{"formula": "intermetallic DyTi2InGa3", "sg": "Fmm2", "xc": "PBEsol", "mean distance from In to its 9 nearest neighbours [Å]": 2.870}
{"formula": "Tl3InCu2Cl4Br4", "sg": "Amm2", "xc": "PBEsol", "mean distance from In to its 9 nearest neighbours [Å]": 3.269}